Calculated properties

MACE-MPA-0 (machine-learned potential) gives orthorhombic V5Pd (space group Cmmm) an atomic volume of 14 Å³ per atom.